DFT (r2SCAN) predicts that BiCu3Ni4O12 (No. 204) has a spin wave stiffness parameter D_sw of 366 meV Å² and a magnetic exchange stiffness (A_ex) of 3.1 pJ/m.

DFT (r2SCAN) predicts that the 197Au Mössbauer spectrum of AuNb4Ta5 (No. 123) has an Au quadrupole splitting of -2.05 mm/s, a V_zz(Au) of -19.3 ×10²¹ V/m² and an Au quadrupolar asymmetry parameter η_Q of 0.00.